Relaxed structures from a DFT study of these cases:
- N on O's site with added H near the interface of amorphous HfO2 on amorphous InGa3Zn2O8
- N on O's site near the interface of amorphous HfO2 on amorphous InGa3Zn2O8

They can include metastable forms and reference structures, such as a clean host or a free molecule. Learned potentials proposed many of the starting structures, and made any amorphous part.

A periodic cell (Ga30HHf40In10NO159Zn20, charge +6), relaxed in r2SCAN:
261
Lattice="11 0 0 0 11 0 0 0 25.96" pbc="T T T"
O 6.385 8.256 0.024
Ga 0.878 4.873 0.229
O 0.596 1.341 0.473
Ga 1.852 9.275 0.584
O 4.553 5.66 0.712
O 4.444 10.894 0.662
O 0.688 7.87 0.757
Zn 4.859 1.822 0.946
O 3.506 8.402 0.938
O 10.259 5.772 0.973
In 9.696 2.379 1.082
O 7.668 9.896 1.402
O 1.85 5.527 1.717
O 7.259 5.795 1.677
Zn 7.287 0.797 1.802
Zn 7.151 7.877 1.833
In 9.779 9.803 1.916
O 1 10.277 1.92
O 3.216 1.917 2.079
Zn 5.771 4.525 2.07
Ga 4.595 9.713 2.13
Ga 1.429 1.26 2.177
O 6.216 2.571 2.163
Ga 0.471 6.763 2.325
O 9.173 7.757 2.323
Zn 2.727 3.792 2.362
O 9.35 0.822 2.504
In 3.464 6.766 2.472
O 0.84 3.09 2.565
O 8.883 3.589 2.565
Ga 8.942 5.443 2.554
O 5.319 8.011 2.844
O 5.812 0.005 3.06
O 1.664 7.825 3.248
O 4.188 4.762 3.312
O 3.364 10.134 3.433
Zn 4.116 0.997 3.649
O 10.603 5.708 3.601
Zn 7.536 2.778 3.669
Ga 1.529 9.654 3.698
O 1.18 0.673 4.029
Ga 0.408 4.099 4.074
O 10.301 9.602 4.108
O 8.125 6 4.238
In 10.09 0.785 4.515
In 9.09 7.853 4.479
Ga 6.764 10.542 4.537
O 3.631 6.901 4.716
Ga 5.529 7.752 4.71
O 7.143 8.775 4.745
O 8.019 0.902 4.972
O 10.359 2.901 5.034
O 6.603 3.502 5.139
Ga 3.7 5.03 5.118
O 3.68 1.925 5.22
O 1.866 4.641 5.154
Ga 7.269 5.125 5.567
O 1.739 9.421 5.598
O 5.837 6.252 5.749
Ga 2.801 7.998 5.941
In 1.994 0.976 5.972
O 5.902 0.098 6.074
Zn 5.07 2.767 6.173
O 9.858 7.715 6.414
O 4.598 8.577 6.353
O 10.822 0.245 6.541
Zn 10.999 9.255 6.465
Ga 7.487 0.986 6.796
Ga 10.555 3.112 6.83
O 4.053 4.437 6.907
Zn 1.709 5.137 7.104
O 8.134 5.113 7.226
Ga 4.768 10.217 7.184
O 1.24 2.476 7.261
O 10.813 4.84 7.344
O 2.117 7.123 7.398
Zn 5.484 7.085 7.442
Ga 9.619 6.238 7.451
O 3.109 10.966 7.493
O 9.144 2.135 7.586
O 6.33 2.221 7.581
O 8.312 10.602 7.822
Ga 9.971 0.406 8.224
O 7.107 7.552 8.371
In 7.773 3.499 8.537
O 0.371 9.725 8.594
Ga 4.248 4.502 8.84
O 5.753 10.232 8.751
Zn 1.94 2.24 8.948
Ga 7.431 9.277 8.857
Ga 2.184 10.178 8.899
O 4.496 6.44 9.05
Zn 5.536 1.304 9.191
O 2.309 5.192 9.199
O 10.028 6.793 9.179
Ga 2.665 7.157 9.2
O 3.89 2.69 9.257
O 3.417 8.927 9.432
O 6.139 4.469 9.676
Ga 10.661 8.474 9.788
O 7.271 1.848 9.975
O 2.139 0.579 10.066
O 9.979 0.847 10.052
O 8.926 9.153 10.146
In 6.363 6.565 10.153
O 8.865 4.072 10.414
O 1.251 7.699 10.494
O 0.941 2.839 10.591
Ga 9.524 5.803 10.645
Ga 4.736 9.713 10.628
Ga 1.608 4.516 10.761
O 6.315 8.662 10.794
O 4.974 0.522 10.912
Ga 8.367 0.772 10.954
Zn 0.582 0.523 11.174
Zn 7.099 3.397 11.183
In 3.508 1.904 11.266
O 8.115 6.693 11.378
O 3.342 4.117 11.482
O 0.065 5.231 11.554
Ga 7.989 8.645 11.744
In 10.172 3.057 11.913
O 0.376 9.746 11.971
O 5.301 6.258 12.195
O 4.05 9.124 12.292
O 8.034 10.525 12.26
O 8.286 2.029 12.439
Ga 1.18 8.128 12.4
Ga 3.656 5.362 12.716
H 6.026 5.894 12.727
O 0.059 1.436 12.939
O 2.246 6.565 12.938
O 2.892 1.047 13.024
N 6.215 3.49 12.989
Zn 5.529 8.204 13.088
O 10.571 7.404 13.16
O 5.295 2.739 13.314
O 1.418 3.878 13.413
O 7.43 8.297 13.498
Zn 3.296 10.231 13.634
Zn 10.791 10.474 13.604
O 9.639 4.217 13.656
Hf 0.197 5.542 13.706
O 6.704 4.167 13.945
Hf 7.855 0.631 14.012
Hf 1.647 2.096 14.157
O 1.863 8.729 14.296
O 4.062 5.344 14.505
Zn 8.896 7.646 14.471
O 9.297 10.648 14.863
Hf 2.971 7.149 14.961
O 4.857 8.024 14.957
O 6.241 10.944 15.061
O 0.873 0.203 15.156
O 8.635 2.156 15.266
O 9.653 6.065 15.297
O 3.424 2.528 15.446
Hf 8.614 4.226 15.423
O 1.349 5.87 15.407
O 3.463 10.484 15.559
Hf 5.022 3.998 15.716
O 0.705 2.587 15.982
Hf 10.228 1.134 16.202
O 6.858 5.113 16.249
Hf 6.012 9.1 16.186
Hf 4.681 0.841 16.315
O 7.756 8.21 16.342
Hf 1.424 9.62 16.375
O 5.936 2.467 16.65
O 10.846 8.069 16.719
O 2.638 7.881 16.767
Hf 0.022 6.037 16.92
O 9.779 4.322 17.032
Hf 2.268 3.087 17.244
O 4.079 4.293 17.368
O 10.658 10.497 17.388
O 5.365 7.8 17.732
O 5.512 10.547 17.671
Hf 9.217 8.8 17.784
O 3.725 1.727 17.942
Hf 6.714 6.308 17.889
O 9.69 1.825 17.994
O 1.423 4.743 17.969
O 2.422 10.163 17.989
O 8.149 10.442 18.252
Hf 3.436 8.232 18.64
O 1.337 2.058 18.667
O 8.356 7.066 18.675
Hf 5.304 3.05 18.832
Hf 10.433 3.552 18.936
O 10.695 5.973 18.95
O 6.049 4.968 19.099
O 1.559 7.809 19.283
Hf 9.914 0.296 19.377
Hf 2.758 0.593 19.471
Hf 6.579 0.114 19.576
O 6.986 2.241 19.636
O 3.643 6.404 19.57
O 10.03 9.033 19.605
O 8.826 4.402 19.82
Hf 1.616 5.815 19.951
O 4.774 1.073 20.067
O 3.55 9.602 20.143
O 0.814 10.929 20.239
O 4.228 3.538 20.407
O 9.996 2.091 20.471
O 0.697 4.029 20.502
Hf 9.396 6.301 20.487
O 8.339 0.14 20.675
Hf 0.785 8.949 20.79
O 6.249 9.733 21.009
O 2.461 1.696 21.23
Hf 4.579 5.386 21.239
Hf 7.795 3.321 21.329
O 0.241 6.86 21.352
O 8.19 7.619 21.406
Hf 0.616 2.267 21.651
O 6.562 4.902 21.767
O 2.562 5.683 21.753
O 5.291 7.195 21.985
Hf 4.431 9.099 21.968
Hf 8.186 9.59 22.006
Hf 4.297 2.077 22.095
O 10.306 9.523 22.13
O 8.978 5.239 22.229
O 2.309 8.504 22.163
O 6.328 2.201 22.427
O 4.296 0.02 22.575
O 4.218 4.038 22.898
Hf 7.2 6.581 22.912
O 8.78 2.717 22.999
O 0.541 3.456 23.231
Hf 1.652 6.813 23.18
O 0.483 0.925 23.312
O 7.232 8.613 23.559
O 8.709 10.72 23.674
Hf 9.675 4.346 23.959
Hf 10.724 10.181 23.976
O 3.229 1.754 24.099
O 0.345 8.222 24.058
O 4.305 8.924 24.077
Hf 7.188 2.098 24.396
O 5.848 5.906 24.438
O 3.15 6.35 24.411
O 0.331 5.778 24.522
O 8.63 6.336 24.525
O 6.108 0.265 24.64
Hf 3.957 10.871 24.618
Hf 1.313 2.186 24.761
Hf 4.179 4.433 24.852
O 1.928 10.313 25.027
O 8.087 3.808 25.139
Hf 7.493 9.919 25.261
O 5.483 2.95 25.352
Hf 4.689 7.421 25.396
Hf 10.187 7.321 25.466
O 10.712 3.481 25.591
O 2.371 3.821 25.598
O 9.619 9.345 25.645
Zn 7.265 5.423 25.779
O 8.195 1.176 25.945

A periodic cell (Ga30HHf40In10NO159Zn20, charge +6), relaxed in r2SCAN:
261
Lattice="11 0 0 0 11 0 0 0 25.96" pbc="T T T"
O 6.368 8.253 0.027
Ga 0.851 4.871 0.251
O 0.569 1.331 0.466
Ga 1.832 9.259 0.583
O 4.532 5.664 0.706
O 4.428 10.891 0.669
O 0.682 7.843 0.756
O 3.489 8.396 0.935
Zn 4.835 1.822 0.955
O 10.231 5.761 0.99
In 9.673 2.373 1.087
O 7.641 9.891 1.412
O 1.828 5.517 1.737
O 7.241 5.785 1.681
Zn 7.261 0.79 1.808
Zn 7.132 7.865 1.832
In 9.754 9.801 1.925
O 0.97 10.264 1.909
O 3.191 1.913 2.082
Zn 5.771 4.507 2.091
Ga 4.591 9.7 2.126
Ga 1.404 1.258 2.173
O 6.203 2.552 2.161
Ga 0.449 6.753 2.341
O 9.159 7.754 2.31
Zn 2.706 3.784 2.399
O 9.323 0.814 2.507
In 3.447 6.755 2.462
O 0.81 3.084 2.555
O 8.853 3.569 2.573
Ga 8.922 5.417 2.557
O 5.309 8.002 2.833
O 5.795 10.993 3.068
O 4.191 4.753 3.3
O 1.64 7.821 3.252
O 3.35 10.118 3.415
Zn 4.093 0.979 3.644
O 10.579 5.693 3.613
Zn 7.522 2.732 3.68
Ga 1.521 9.653 3.677
O 1.159 0.658 4.014
Ga 0.397 4.085 4.082
O 10.27 9.588 4.122
O 8.095 5.981 4.231
In 10.068 0.776 4.509
In 9.056 7.835 4.467
Ga 6.745 10.529 4.547
O 3.62 6.898 4.685
Ga 5.505 7.741 4.702
O 7.12 8.758 4.742
O 8 0.884 4.99
O 10.344 2.874 5.022
O 6.536 3.475 5.102
O 1.892 4.613 5.109
Ga 3.732 5.028 5.112
O 3.66 1.868 5.229
Ga 7.224 5.083 5.537
O 1.736 9.431 5.574
O 5.796 6.219 5.726
Ga 2.788 7.996 5.908
In 1.974 0.922 5.975
O 5.888 0.075 6.085
Zn 5.049 2.708 6.181
O 4.587 8.556 6.345
O 9.841 7.691 6.394
Zn 10.971 9.251 6.382
O 10.789 0.237 6.522
Ga 7.477 0.937 6.829
Ga 10.545 3.047 6.824
O 4.044 4.39 6.887
Zn 1.72 5.078 7.067
O 10.815 4.796 7.235
O 8.107 5.053 7.176
Ga 4.747 10.194 7.188
O 1.239 2.444 7.258
Ga 9.597 6.157 7.349
O 2.093 7.1 7.337
Zn 5.523 7.068 7.433
O 3.085 10.925 7.5
O 9.138 2.096 7.607
O 6.325 2.193 7.589
O 8.29 10.566 7.873
Ga 9.97 0.351 8.232
O 7.093 7.517 8.414
In 7.764 3.475 8.542
O 0.372 9.704 8.519
Ga 4.265 4.478 8.815
O 5.713 10.234 8.753
Zn 1.938 2.196 8.947
Ga 7.385 9.245 8.942
Ga 2.18 10.147 8.927
O 4.493 6.405 8.994
O 2.29 5.168 9.133
O 9.978 6.665 9.084
Ga 2.694 7.128 9.108
Zn 5.54 1.287 9.215
O 3.88 2.686 9.272
Ga 10.599 8.35 9.527
O 3.41 8.892 9.467
O 6.144 4.442 9.66
O 7.285 1.821 9.999
O 2.135 0.57 10.065
O 10.027 0.789 10.061
O 9.004 9.091 10.121
In 6.33 6.545 10.224
O 1.184 7.668 10.316
O 8.878 4.04 10.415
O 0.923 2.817 10.605
Ga 9.502 5.775 10.624
Ga 1.574 4.509 10.694
O 6.424 8.761 10.747
Ga 4.758 9.716 10.652
O 4.957 0.532 10.934
Ga 8.413 0.767 10.963
Zn 0.592 0.49 11.219
Zn 7.132 3.397 11.197
In 3.51 1.939 11.283
O 8.151 6.707 11.382
O 3.252 4.171 11.486
O 0.075 5.263 11.516
Ga 8.08 8.621 11.762
In 10.211 3.041 11.953
O 5.281 6.35 12.053
Ga 1.156 8.064 12.141
O 0.96 9.86 12.198
O 4.119 9.114 12.317
O 8.239 10.483 12.264
O 8.351 2.005 12.448
Ga 3.724 5.585 12.47
O 2.26 6.696 12.933
O 0.099 1.404 13.028
N 6.205 3.489 12.96
O 10.616 7.477 13.037
Zn 5.565 8.046 13.014
O 2.947 1.108 13.079
O 5.136 2.917 13.153
O 1.356 3.925 13.429
O 7.421 8.372 13.518
O 9.611 4.28 13.603
Zn 3.303 10.263 13.578
Hf 0.165 5.621 13.656
Zn 0.107 10.359 13.788
Hf 8.073 0.571 14.029
O 6.732 3.955 14.015
Hf 1.659 2.159 14.163
O 4.193 5.414 14.384
H 4.91 6.105 14.45
Zn 8.679 7.616 14.64
O 1.817 8.884 14.597
O 4.887 7.755 14.934
O 9.537 10.624 14.921
Hf 2.854 7.271 14.99
O 6.514 0.024 15.152
O 8.787 2.157 15.264
O 9.659 6.101 15.258
O 1.091 0.275 15.389
Hf 8.628 4.217 15.371
O 1.338 5.912 15.368
O 4.081 10.271 15.424
O 3.481 2.526 15.46
Hf 5.062 3.934 15.701
O 0.739 2.701 15.986
O 6.86 5.161 16.148
Hf 5.857 9.149 16.068
Hf 10.34 1.176 16.255
Hf 4.785 0.863 16.365
O 7.668 8.221 16.373
Hf 1.29 9.554 16.554
O 6.016 2.498 16.657
O 10.76 8.051 16.803
Hf 0.019 6.027 16.922
O 2.574 7.829 16.862
O 9.764 4.357 17.024
Hf 2.3 3.12 17.255
O 4.106 4.334 17.32
O 10.628 10.498 17.475
O 5.312 7.859 17.698
O 5.558 10.59 17.709
Hf 6.698 6.387 17.782
Hf 9.127 8.821 17.834
O 2.54 10.207 17.931
O 3.78 1.775 17.956
O 9.707 1.843 18.022
O 1.445 4.785 17.968
O 8.139 10.487 18.327
O 1.367 2.065 18.643
O 8.309 7.083 18.69
Hf 3.453 8.235 18.678
Hf 5.338 3.13 18.84
Hf 10.412 3.579 18.947
O 6.11 4.998 18.976
O 10.673 5.974 18.952
O 1.54 7.852 19.295
Hf 9.882 0.311 19.42
Hf 2.773 0.62 19.468
Hf 6.559 0.144 19.62
O 3.633 6.42 19.62
O 9.982 9.029 19.649
O 6.976 2.271 19.663
O 8.818 4.412 19.839
Hf 1.589 5.846 19.96
O 4.754 1.085 20.119
O 3.531 9.62 20.164
O 0.819 10.926 20.209
O 4.261 3.589 20.412
O 9.997 2.113 20.49
O 0.702 4.041 20.489
Hf 9.364 6.323 20.487
O 8.313 0.183 20.736
Hf 0.763 8.968 20.813
O 6.234 9.742 21.039
O 2.451 1.731 21.224
Hf 4.522 5.41 21.323
Hf 7.778 3.349 21.355
O 0.209 6.873 21.355
O 8.17 7.634 21.424
Hf 0.61 2.297 21.666
O 6.53 4.928 21.755
O 2.505 5.684 21.778
O 5.266 7.216 22.02
Hf 4.41 9.118 21.986
Hf 8.176 9.604 22.028
Hf 4.285 2.081 22.104
O 10.296 9.56 22.149
O 8.947 5.249 22.237
O 2.282 8.511 22.183
O 6.309 2.227 22.447
O 4.273 0.036 22.593
O 4.177 4.043 22.921
Hf 7.185 6.594 22.922
O 8.762 2.732 23.018
O 0.523 3.483 23.241
Hf 1.613 6.824 23.204
O 0.471 0.941 23.316
O 7.226 8.621 23.578
O 8.695 10.731 23.699
Hf 9.65 4.36 23.978
Hf 10.712 10.198 24.003
O 3.204 1.762 24.117
O 0.297 8.226 24.069
O 4.285 8.938 24.088
Hf 7.17 2.102 24.411
O 5.826 5.904 24.437
O 3.126 6.359 24.412
O 0.302 5.786 24.545
O 8.607 6.333 24.539
O 6.087 0.271 24.647
Hf 3.932 10.881 24.634
Hf 1.29 2.199 24.768
Hf 4.152 4.435 24.883
O 1.903 10.303 25.03
O 8.068 3.807 25.162
Hf 7.473 9.928 25.275
O 5.46 2.954 25.363
Hf 4.671 7.426 25.392
Hf 10.154 7.328 25.493
O 10.688 3.48 25.599
O 2.344 3.828 25.612
O 9.604 9.353 25.668
Zn 7.23 5.42 25.784
O 8.175 1.171 25.954

A periodic cell (Ga30HHf40In10NO159Zn20, charge +6), relaxed in r2SCAN:
261
Lattice="11 0 0 0 11 0 0 0 25.96" pbc="T T T"
O 6.363 8.25 0.023
Ga 0.87 4.802 0.228
O 0.56 1.196 0.335
Ga 1.842 9.223 0.578
O 4.532 5.646 0.689
O 0.681 7.815 0.749
O 4.35 10.898 0.671
O 10.245 5.734 0.949
O 3.502 8.372 0.933
Zn 4.785 1.825 0.974
In 9.72 2.345 1.092
O 7.645 9.879 1.395
O 1.83 5.405 1.736
O 7.21 5.782 1.663
Zn 7.255 0.783 1.767
Zn 7.095 7.864 1.834
In 9.752 9.759 1.901
O 0.997 10.229 1.922
Ga 1.378 1.175 2.092
O 3.135 1.914 2.117
Zn 5.75 4.494 2.082
Ga 4.536 9.675 2.117
O 6.205 2.538 2.151
Ga 0.504 6.691 2.305
O 9.094 7.712 2.312
O 0.582 2.915 2.356
O 9.318 0.781 2.494
Ga 8.901 5.482 2.514
In 3.46 6.671 2.477
O 8.889 3.613 2.553
Zn 2.642 3.72 2.679
O 5.241 7.958 2.873
O 5.767 10.967 3.021
O 1.699 7.773 3.19
O 4.26 4.791 3.351
O 3.343 10.072 3.462
Zn 4.052 0.927 3.64
Zn 7.564 2.753 3.625
O 10.573 5.69 3.568
Ga 1.518 9.582 3.728
Ga 0.181 3.962 3.857
O 1.173 0.638 4.029
O 10.301 9.546 4.069
O 8.123 5.963 4.242
In 10.086 0.725 4.493
In 9.05 7.834 4.47
Ga 6.749 10.527 4.484
O 1.909 4.136 4.561
Ga 5.464 7.746 4.717
O 7.099 8.761 4.714
O 3.471 6.761 4.866
O 8.027 0.843 4.956
O 10.245 2.862 5.002
O 6.647 3.422 5.123
Ga 3.483 4.908 5.13
O 3.699 1.859 5.223
Ga 7.194 5.086 5.511
O 1.668 9.265 5.614
O 5.869 6.306 5.753
O 5.898 0.105 6.022
In 1.939 1.096 5.959
Zn 5.111 2.711 6.101
Ga 2.753 7.906 6.08
O 4.569 8.546 6.367
O 10.832 0.245 6.531
O 9.711 7.787 6.452
Zn 10.958 9.249 6.513
Ga 7.487 0.967 6.766
Ga 10.498 3.236 6.76
O 4.099 4.348 6.822
Ga 4.75 10.232 7.11
O 1.131 2.545 7.269
O 10.498 4.978 7.298
O 7.886 5.11 7.265
Zn 5.657 7.139 7.434
O 3.083 10.956 7.419
O 9.132 2.173 7.547
O 6.317 2.19 7.577
Ga 9.138 6.46 7.561
O 2.061 7.258 7.68
O 8.33 10.645 7.863
Zn 0.97 5.719 8.11
Ga 9.986 0.49 8.195
O 7.369 7.503 8.346
In 7.752 3.471 8.547
O 0.392 9.748 8.596
Ga 4.286 4.539 8.659
O 5.768 10.212 8.656
Ga 2.205 10.188 8.843
Zn 1.889 2.429 8.933
O 4.569 6.463 8.945
Ga 7.466 9.292 8.889
Zn 5.565 1.277 9.145
O 10.189 6.785 9.15
O 3.832 2.812 9.299
Ga 2.82 7.255 9.414
O 3.466 9.013 9.531
O 2.329 5.344 9.599
O 6.075 4.448 9.732
Ga 10.731 8.529 9.834
O 2.064 0.62 9.962
O 9.998 0.961 10.034
O 7.262 1.875 9.99
In 6.373 6.542 10.225
O 9.021 9.196 10.161
O 8.864 4.104 10.395
Ga 9.553 5.828 10.623
O 1.292 7.79 10.588
O 6.46 8.736 10.617
O 1.133 2.893 10.692
Ga 4.84 9.723 10.663
O 4.979 0.546 10.836
Ga 8.389 0.813 10.941
H 4.371 4.144 10.988
Zn 0.559 0.502 11.14
In 3.399 1.76 11.185
Zn 7.102 3.412 11.223
Ga 1.717 4.542 11.193
O 8.184 6.76 11.324
O 0.01 5.244 11.597
O 3.71 4.039 11.703
Ga 8.048 8.691 11.731
In 10.183 3.084 11.892
O 5.309 6.431 12.034
O 0.349 9.781 12
O 8.009 10.582 12.236
O 8.333 2.068 12.427
O 4.279 9.183 12.355
Ga 1.198 8.178 12.466
Ga 3.916 5.593 12.739
O 0.121 1.49 12.907
O 2.288 6.524 12.895
O 2.934 1.029 13.036
N 6.344 3.538 13.092
Zn 5.642 8.022 13.144
O 1.551 3.94 13.189
O 10.616 7.427 13.218
O 7.52 8.363 13.479
O 5.591 2.678 13.579
Zn 10.801 10.559 13.609
O 9.742 4.175 13.717
Hf 0.207 5.579 13.724
Zn 3.431 10.223 13.668
O 6.823 4.348 13.924
Hf 7.834 0.671 14.006
Hf 1.704 2.154 14.108
O 1.93 8.728 14.254
O 4.134 5.394 14.545
Zn 8.91 7.68 14.52
O 9.305 10.717 14.843
Hf 2.999 7.147 14.987
O 4.88 8.037 14.983
O 0.912 0.249 15.139
O 6.25 10.954 15.079
O 8.623 2.189 15.263
O 9.681 6.083 15.302
O 3.452 2.557 15.417
Hf 8.644 4.252 15.444
O 1.384 5.844 15.398
O 3.471 10.492 15.583
Hf 5.093 4.011 15.724
O 0.737 2.657 15.893
Hf 10.251 1.181 16.176
Hf 6.027 9.116 16.213
Hf 4.701 0.861 16.317
O 6.89 5.116 16.319
O 7.783 8.242 16.315
Hf 1.437 9.653 16.364
O 5.956 2.472 16.695
O 10.867 8.081 16.706
O 2.636 7.891 16.765
Hf 0.06 6.051 16.933
O 9.827 4.329 17.028
Hf 2.285 3.12 17.216
O 10.659 10.52 17.345
O 4.112 4.301 17.356
O 5.51 10.564 17.68
O 5.378 7.815 17.753
Hf 9.23 8.805 17.776
O 3.72 1.743 17.925
Hf 6.7 6.303 17.949
O 9.687 1.836 17.966
O 1.476 4.786 17.955
O 2.405 10.168 17.987
O 8.147 10.436 18.243
O 1.328 2.07 18.605
O 8.362 7.077 18.671
Hf 3.429 8.232 18.651
Hf 5.301 3.04 18.845
Hf 10.418 3.559 18.939
O 10.694 5.955 18.945
O 6.027 4.972 19.161
O 1.552 7.806 19.274
Hf 9.905 0.301 19.354
Hf 2.756 0.606 19.453
Hf 6.58 0.109 19.582
O 6.987 2.236 19.644
O 3.644 6.413 19.573
O 10.048 9.053 19.585
O 8.806 4.404 19.808
O 4.772 1.073 20.047
Hf 1.622 5.812 19.954
O 3.53 9.61 20.139
O 0.804 10.951 20.225
O 9.978 2.094 20.448
O 4.207 3.528 20.407
O 0.706 4.013 20.474
Hf 9.4 6.293 20.495
O 8.348 0.129 20.669
Hf 0.793 8.963 20.79
O 6.251 9.726 21.005
O 2.462 1.694 21.201
Hf 4.583 5.367 21.244
Hf 7.786 3.311 21.338
O 0.241 6.857 21.338
O 8.198 7.612 21.403
Hf 0.606 2.234 21.622
O 6.558 4.884 21.791
O 2.56 5.669 21.75
O 5.296 7.185 21.966
Hf 4.428 9.086 21.964
Hf 8.201 9.584 22.011
Hf 4.285 2.063 22.104
O 10.319 9.514 22.128
O 8.981 5.219 22.217
O 2.305 8.49 22.155
O 6.314 2.182 22.425
O 4.297 0.004 22.563
O 4.213 4.023 22.9
Hf 7.193 6.575 22.911
O 8.758 2.695 23.002
O 0.503 3.428 23.186
Hf 1.636 6.792 23.177
O 0.501 0.883 23.256
O 7.231 8.603 23.553
O 8.722 10.695 23.681
Hf 9.657 4.321 23.957
O 0.32 8.188 24.044
Hf 10.746 10.161 23.996
O 3.21 1.712 24.071
O 4.313 8.905 24.058
Hf 7.159 2.088 24.41
O 5.835 5.904 24.423
O 3.134 6.344 24.403
O 0.319 5.742 24.509
O 8.613 6.314 24.516
Hf 3.938 10.843 24.613
O 6.087 0.239 24.662
Hf 1.288 2.164 24.71
Hf 4.156 4.421 24.86
O 1.925 10.216 24.991
O 8.053 3.799 25.128
Hf 7.49 9.903 25.256
O 5.445 2.925 25.361
Hf 4.674 7.404 25.387
O 2.343 3.793 25.52
Hf 10.176 7.282 25.457
O 10.696 3.431 25.559
O 9.618 9.311 25.655
Zn 7.232 5.407 25.77
O 8.186 1.163 25.934
